Simulation summary

Formula, Space group, System, Method, Result
Mo3Si, Pm-3n, Rh on Si's site, r2SCAN meta-GGA, "partial charge on rhodium from Bader analysis -1.02 e; Rh site moment, m(Rh) 0 μB; relaxation volume 2.9 Å^3; minimum Rh-Mo distance 2.75 Å"
MoN, Pnma, "diffusion of interstitial rhodium, axes b < c < a", r2SCAN meta-GGA, Bader atomic charge of rhodium in the transition-state configuration -0.10 e; magnetic moment of Rh at the transition state 0 μB; defect relaxation volume in the saddle-point configuration 22.8 Å^3; d_min(Rh-N) at the TS 1.83 Å; d_min(Rh-Mo) at the TS 2.21 Å
CoSi2, Fm-3m, "one added atom of rhodium, having taken the site of one Co, which it pushed off", r2SCAN meta-GGA, "partial charge on rhodium from Bader analysis -1.69 e; Rh site moment, m(Rh) 0 μB; relaxation volume 9.5 Å^3; minimum Rh-Si distance 2.41 Å; minimum Rh-Co distance 2.62 Å"